Calculated properties

tetragonal Mn2FeRuNi2Ga2 (#115) was studied in SevenNet-0 (machine-learned potential), where its volume equals 12.6 Å3/atom.

Within r2SCAN meta-GGA, a neutral U vacancy in UV2 (Fd-3m) (24-atom cell, V-rich) is found to have an E_form of 5.16 eV.

Within DFT (PBEsol), Va(Sc) (q = 0) (12-fold site) in hexagonal Sc8Se (#189) (27-atom supercell) is found to have a D(E) averaged from about 0.4 eV below to about 0.4 eV above EF of 1.256 states/eV per atom.

Within MACE-MPA-0 (machine-learned potential), the tetragonal Cu4ZrS4 (001) surface (#121) (10.7-Å-thick slab) is found to have a surface energy σ of 0.30 J m⁻².

The (110) surface of ZrRh5In4 (P4/mmm) (6.9 Å film) was studied in r2SCAN meta-GGA, where its D(E) averaged from about 0.2 eV below to about 0.2 eV above EF equals 0.560 states/eV per atom.

A freestanding sheet of monoclinic USeO5 (#11) (thickness of 2 layers) was studied in HISS, where its electron affinity equals 3.40 eV.

Within r2SCAN meta-GGA, trigonal HfOsP (#157) is found to have a D(E) averaged from about 0.4 eV below to about 0.4 eV above EF of 0.427 states/eV per atom.

the hexagonal dichromium nitride (10-10) surface (4.1-Å-thick slab) was studied in HSE06 hybrid DFT (remark: doubtful: it includes the strain energy of another functional's geometry), where its surface energy σ equals 2.62 J m⁻².

Within DFT (PBEsol), tetragonal ZrCoGe (#129) is found to have a bulk modulus B0 of 166 GPa.

Va(S) (q = 0) (next to 3 Cd and 1 Zn) in trigonal ordered Cd0.25Zn0.75S0.75Se0.25 (#156) (32-atom supercell) was studied in N12-SX, where its theoretical largest Eg near the Fermi energy equals 2.438 eV and its theoretical electronic gap between occupied and empty levels equals 2.438 eV.

Within r2SCAN meta-GGA, In(Hg) (site 1 of 3) in tetragonal Cd2Hg5Te7 (#119) (substituted fraction x = 1/10) (remark: doubtful) is found to have an energy of substitution of -0.07 eV.

Within r2SCAN+SOC, Pt substituting for Ir (next to 12 Ir) in RuIr3 (P-6m2) (1 in 27) is found to have a D(E) averaged from about 0.4 eV below to about 0.4 eV above EF of 1.010 states/eV per atom.

the monoclinic RuPSe (010) surface (#14) (11.8-Å-thick slab) was studied in r2SCAN meta-GGA (remark: doubtful: the gap is so narrow that the bands may be crossed or inverted), where its theoretical bandgap equals 0.12 eV.

monoclinic ordered ZrI2Br0.25Cl0.75 (#8) was studied in HSE06+D3, where its mass per unit volume equals 4.238 g cm⁻³, its average nearest-neighbor distance equals 2.727 angstrom, its a equals 14.68 angstrom, its unit cell dimension b equals 12.93 angstrom, its cell parameter along the c axis equals 7.529 angstrom and its angle β between the conventional lattice vectors a and c equals 120.8 °.

monoclinic ZrAg5 (#12) was studied in r2SCAN meta-GGA, where its shortest interatomic distance equals 2.872 angstrom.

the monoclinic Cd3SSe2 (010) surface (#9) (12.7-Å-thick slab) was studied in HSE06 hybrid DFT, where its theoretical min. direct gap equals 2.098 eV.

Within DFT-LDA, Cd(Al) in zinc aluminate spinel (substituted fraction x = 1/16) is found to have a total spin moment per cell of 0.999 Bohr magnetons and a maximum local spin moment of 0.114 Bohr magnetons.

the orthorhombic PdAg2 (001) surface (#62) (18.1-Å-thick slab) was studied in optB88-vdW, where its D(E) averaged from about 0.2 eV below to about 0.2 eV above EF equals 0.336 states/eV per atom.

cubic TiNiZnIn (#216) was studied in DFT (PBEsol), where its formation enthalpy equals -0.22 eV atom⁻¹.

full-Heusler HfNi2Sn was studied in TM, where its D(E) averaged from about 0.2 eV below to about 0.2 eV above EF equals 0.522 states/eV per atom and its Fermi-surface average of vF equals 3.921 10⁵ m/s.

Within HSE06 hybrid DFT, Va(Ge) (q = 0) (site 2 of 2) in trigonal ordered Ge0.25Si0.75 (#156) (32-atom supercell, Ge-rich conditions) (remark: doubtful: it includes the strain energy of another functional's geometry) is found to have an E_form of 4.00 eV.

the tetragonal Ba2O (100) surface (#129) (5.1-Å-thick slab) was studied in PET-MAD-S 1.6 (machine-learned potential), where its surface energy σ equals 0.22 J m⁻².

rhombohedral Ru4Co (#166) was studied in DFT (PBEsol), where its D(E) averaged from about 0.2 eV below to about 0.2 eV above EF equals 1.232 states/eV per atom, its spin polarisation in the vicinity of the Fermi level equals -3.32 %, its Hill-averaged shear modulus GH equals 182.3 GPa, its Hill-averaged Young's modulus equals 456.0 GPa, its C11 equals 594.5 GPa and its C12 equals 188.7 GPa.

Within DFT-LDA, Sb(Sn) in rhombohedral ZnAl2SnO6 (#146) (substituted fraction x = 1/4) is found to have a theoretical largest Eg near the Fermi energy of 1.642 eV and a theoretical electronic gap between occupied and empty levels of 0.000 eV.